Calculated properties

| Crystal | Symmetry | System | Theory | Remark | Energy of substitution [eV] |
|---|---|---|---|---|---|
| Ta3W2Fe | P4/mmm | Os replacing Fe, site fraction 1/4 | N12 | doubtful: it includes the strain energy of another functional's geometry | -0.7 |